First-principles data

Calculations on Y4RuIr in P21/c with r2SCAN yield an average volume of yttrium atoms by Bader partitioning of 18.9 Å^3, an average volume of ruthenium atoms by Bader partitioning of 40.8 Å^3 and an average volume of iridium atoms by Bader partitioning of 41.6 Å^3.

With r2SCAN, we obtain for cubic Sr6PaO8 in Fm-3m, #225 an average volume of strontium atoms by Bader partitioning of 17.7 Å^3, an average volume of protactinium atoms by Bader partitioning of 17.0 Å^3 and an average volume of oxygen atoms by Bader partitioning of 18.3 Å^3.